{"formula": "tetragonal AgKLiS₄Sb", "sg": "I4̄", "xc": "r2SCAN's harmonic phonons", "fixed-lattice zero-point renormalisation (ZPR) of the bandgap using r2SCAN phonons [meV]": -194, "ΔEg(300 K) at fixed lattice parameters with r2SCAN phonons [meV]": -380}
{"formula": "Ruddlesden-Popper Sr2TiO4", "sg": "I4/mmm", "xc": "r2SCAN's harmonic phonons", "fixed-lattice zero-point renormalisation (ZPR) of the bandgap using r2SCAN phonons [meV]": -437, "ΔEg(300 K) at fixed lattice parameters with r2SCAN phonons [meV]": -451}